| Compound | Case | Method | Result |
|---|---|---|---|
| ZrSeTe | substitutional Bi impurity at the Te site in a sheet, doped with 14.3% bismuth, biaxially strained in-plane by -2% | DFT (PBE) | thickness between the outermost atoms 3.681 Å; avg. dopant–NN distance (3 neighbors) 3.107 Å; ΔA$_{atom}$/A$_{atom}$ 0.000 % |
| ordered BiSbSe$_{1.5}$Te$_{1.5}$ | neutral Te vacancy (next to 3 Bi) in a sheet, supercell size: 20 atoms | DFT (PBE) | thickness between the outermost atoms 7.607 Å; average outward displacement of the defect's nearest neighbors -0.059 Å; largest displacement of a host atom 0.161 Å |
| Hf$_3$S$_4$Se$_2$ | neutral Se vacancy (site 2 of 2) in a sheet, supercell size: 27 atoms | DFT (PBE) | thickness between the outermost atoms 3.257 Å; average outward displacement of the defect's nearest neighbors 0.324 Å; largest displacement of a host atom 0.330 Å |
| SnPtSe$_4$ | neutral Pt vacancy in a sheet, with -2% equibiaxial in-plane strain applied to a 36-atom cell | DFT (PBEsol) | thickness between the outermost atoms 3.140 Å; average outward displacement of the defect's nearest neighbors 0.053 Å; largest displacement of a host atom 0.340 Å |